Simulation summary

Crystal  Symmetry  System  Functional  Remark  Energy of the overall reaction per atom removed [eV]
fluorinated anatase TiO2(101), with 10.3 F per nm²  -  reaction Ti* + 4 F* + 2 SiI4(g) → Ti vacancy + TiF2I2(g) + 2 SiFI3(g) at a top Ti atom (originally bonded to 4 O and 2 F), 1.16 nm² cell  ωB97M-V//r2SCAN+rVV10  r2SCAN+rVV10 missed its lab check on which materials etch  3.21
amorphous ZrF4  -  reaction Zr* + 4 F* + 3 HNMe2(g) → Zr vacancy + ZrF(NMe2)3(g) + 3 HF(g) at a top Zr atom (originally bonded to 6 F), 1.39 nm² cell  HSE06-D3(BJ)//r2SCAN+rVV10  r2SCAN+rVV10 missed its lab check on which materials etch; one site of one small amorphous model  6.09
α-AlF3(01-12) at its sixfold-coordinated site  -  reaction Al* + 3 F* + 2 Hhfac(g) → Al vacancy + AlF(hfac)2(g) + 2 HF(g) at a top Al atom (originally bonded to 6 F), A = 1.92 nm² per surface cell  rev-vdW-DF2//r2SCAN+rVV10  r2SCAN+rVV10 missed its lab check on which materials etch  3.98
fluorinated MgO(111), with 13.1 F per nm²  -  reaction Mg* + 2 F* + Al(CH3)3(g) → Mg vacancy + MgF(CH3)(g) + AlF(CH3)2(g) at a top Mg atom (originally bonded to 3 O and 3 F), 1.22 nm² cell  ωB97M-V//r2SCAN+rVV10  r2SCAN+rVV10 missed its lab check on which materials etch  6.81
solid GaF3  R-3c  etch reaction GaF3(s) + 3 Htfac(g) → Ga(tfac)3(g) + 3 HF(g) (tfac = trifluoroacetylacetonate)  ωB97M-V//r2SCAN+rVV10  only r2SCAN+rVV10 has a lab check's verdict  1.23
Ni(111) carrying one adatom  -  reaction Ni* + 4 CO(g) → Ni(CO)4(g) at the added Ni atom (originally bonded to 3 Ni), A = 1.30 nm² per surface cell  rev-vdW-DF2//r2SCAN+rVV10  not checked against measurements  -3.98
ScF3(100) at its sixfold site  -  reaction Sc* + 3 F* + 2 Ga(NMe2)3(g) → Sc vacancy + ScF(NMe2)2(g) + 2 GaF(NMe2)2(g) at a top Sc atom (originally bonded to 6 F), 1.62 nm² cell  HSE06-D3(BJ)//r2SCAN+rVV10  r2SCAN+rVV10 missed its lab check on which materials etch; includes a rearrangement of the surface; the vacancy's form may be peculiar to r2SCAN+rVV10  6.20
fluorinated rutile SnO2(110) slab with 9.3 surface F per nm²  -  reaction Sn* + 4 F* + 4 NH3(g) → Sn vacancy + Sn(NH2)4(g) + 4 HF(g) at a top Sn atom (originally bonded to 5 O and 1 F), A = 1.29 nm² per surface cell  ωB97M-V//r2SCAN+rVV10  r2SCAN+rVV10 missed its lab check on which materials etch; sensitive to the slab's thickness  8.02
Cl-covered monoclinic HfO2(-111), 9.2 Cl atoms/nm²  -  reaction Hf* + 4 Cl* + 3 NH3(g) → Hf vacancy + HfCl(NH2)3(g) + 3 HCl(g) at a top Hf atom (originally bonded to 4 O and 3 Cl), A = 1.31 nm² per surface cell  RPBE//r2SCAN+rVV10  r2SCAN+rVV10 missed its lab check on which materials etch; includes the strain of a crowded layer; may include a rearrangement of the surface  0.46
(111) crystal plane of beta-phase PbF2, as a surface  -  reaction Pb* + 2 F* + TMEDA(g) → Pb vacancy + PbF2(TMEDA)(g) (TMEDA = tetramethylethylenediamine) at a top Pb atom (originally bonded to 7 F), A = 1.35 nm² per surface cell  rev-vdW-DF2//r2SCAN+rVV10  not checked against measurements; the vacancy's form may be peculiar to r2SCAN+rVV10  2.01
SnF4 (001)  -  reaction Sn* + 4 F* + 2 SiBr4(g) → Sn vacancy + SnF2Br2(g) + 2 SiFBr3(g) at a top Sn atom (originally bonded to 6 F), A = 1.65 nm² per surface cell  rev-vdW-DF2//r2SCAN+rVV10  r2SCAN+rVV10 missed its lab check on which materials etch  1.15
fluorinated alpha-Al2O3(0001), 15.3 F/nm²  -  reaction Al* + 3 F* + 3 Hacnac(g) → Al vacancy + Al(acnac)3(g) + 3 HF(g) (acnac = 4-iminopent-2-en-2-olate) at a top Al atom (originally bonded to 3 O and 3 F), A = 1.37 nm² per surface cell  ωB97M-V//r2SCAN+rVV10  r2SCAN+rVV10 missed its lab check on which materials etch  4.17
HfF4 (-111)  -  reaction Hf* + 4 F* + 2 CH3OH(g) → Hf vacancy + HfF2(OCH3)2(g) + 2 HF(g) at a top Hf atom (originally bonded to 6 F), A = 1.78 nm² per surface cell  rev-vdW-DF2//r2SCAN+rVV10  r2SCAN+rVV10 missed its lab check on which materials etch  3.10
bulk LaF3  P-3c1  etch reaction LaF3(s) + 3 Hacnac(g) → La(acnac)3(g) + 3 HF(g) (acnac = 4-iminopent-2-en-2-olate)  HSE06-D3(BJ)//r2SCAN+rVV10  only r2SCAN+rVV10 has a lab check's verdict  4.72
fluorinated monoclinic HfO2(-111), with 18.3 F per nm²  -  reaction Hf* + 4 F* + Ga(NMe2)3(g) → Hf vacancy + HfF3(NMe2)(g) + GaF(NMe2)2(g) at a top Hf atom (originally bonded to 6 F; already out on the surface, 6.3 Å from its lattice site), in a rebuilt form of the surface, 1.31 nm² cell  RPBE//r2SCAN+rVV10  r2SCAN+rVV10 missed its lab check on which materials etch; the surface has many rebuilt forms, and lower ones may exist; the surface is metastable, as it has a lower form  1.16
α-PdCl2(110)  -  reaction Pd* + 2 Cl* + C2H6(g) → Pd vacancy + PdCl(C2H5)(g) + HCl(g) at a top Pd atom (originally bonded to 4 Cl), 1.55 nm² cell  HSE06-D3(BJ)//r2SCAN+rVV10  r2SCAN+rVV10 missed its lab check on which materials etch  5.48